Calculated properties

DFT (PBE) run on NiCo5Mo2Ti2 (No. 123) finished: energy of formation = -0.07 eV per atom
DFT (PBEsol) run on β-sodium disulfide, +2% biaxial strain in the (0001) plane finished: computed smallest direct gap = 1.267 eV
PET-OMat-S+D3(BJ) (machine-learned potential) run on MnCs4As2Cl12 (No. 166) finished: elastic constant C44 = 9.23 GPa
DFT (PBEsol) run on Ag3IrN (No. 221) finished: computed band gap = 0.00 eV
PW91 run on SnPt2Mn2Sb (No. 160) (remark: doubtful: it includes the strain energy of another functional's geometry) finished: energy of formation = -0.31 eV per atom
GFN1-xTB (tight binding) run on GaInPAs (No. 115) finished: lowest optical phonon at the zone centre (negative if imaginary) = 31.60 cm⁻¹
DFT (PBE) run on dicobalt phosphide (No. 225), on the lattice of Rh2P finished: computed band gap = 0.00 eV
r2SCAN meta-GGA run on Pt2AgZn (Pmmm), -1% biaxial strain in the (100) plane finished: volume = 15.1 Å³ per atom